compound & space group & functional & atomic volume [Å^3/atom] \\
\hline
Sr3Ca3As4P2 & P-62m & LDA & 26.2 \\